Computed values

Task: estimate the r2SCAN+rVV10 with HSE06 band edges result for a tetragonal bismuth oxychloride (001)/cubic silicon(100) junction.
Answer: valence band offset of BiOCl with respect to Si -3.50 eV and conduction band offset of BiOCl with respect to Si -1.25 eV

Task: estimate the HSE06 + SOC result for the junction between Al0.4375In0.5625P and germanium (substrate: MgS0.5625Se0.4375(110)) (remark: this method failed a lab check: barrier for electrons).
Answer: conduction band offset of Ge with respect to Al0.4375In0.5625P -0.576 eV

Q: What does r2SCAN+rVV10 give for cubic TmMg(100) on a tetragonal tantalum tetratelluride (110) substrate?
A: The work of interfacial separation is 2.93 J m-2, the minimum interfacial distance is 2.85 Å and the work function of TmMg minus that of TaTe4 is -0.808 eV.

Task: estimate the r2SCAN+rVV10 result for Cd2GeSiAs4 (I-4).
Answer: interfacial adhesion work W_adh with Zn(0001) at the r²SCAN+rVV10 level 0.76 J m-2 and W_ad/W_coh with Zn(0001) (r²SCAN+rVV10) 0.639

Task: estimate the r2SCAN+rVV10 result for scheelite-type SrZnF4(001) on an antiperovskite Sr3BiN(100) substrate.
Answer: work of interfacial separation 1.29 J m-2, minimum interfacial distance 1.84 Å and interface dipole (ID) 0.267 eV

Q: What does r2SCAN+rVV10 give for Pnnm PtO2(110) on P42/mnm SnO2(100)?
A: The work of interfacial separation is 0.954 J m-2, the minimum interfacial distance is 2.03 Å and the interface dipole (ID) is -0.0543 eV.

Q: What does r2SCAN+rVV10 give for Fm-3m ZrC(100) on Fm-3m TiN(100)?
A: The work of interfacial separation is 1.34 J m-2, the minimum interfacial distance is 2.10 Å and the work function of ZrC minus that of TiN is 1.31 eV.

Task: estimate the r2SCAN+rVV10 result for Pt3Sn(111) on top of corundum-type alumina(0001) (remark: this method failed a lab check: a work of adhesion's change between two substrates).
Answer: work of separation (WoS) 1.21 J m-2, work of adhesion W_ad (at most 2γ_metal) 1.21 J m-2 and contact angle (CA) 107 degrees